DFT results

compound, symmetry, method, formation energy [eV per atom]
Ga2TiV2, P4/mbm, DFT-PBEsol, -0.25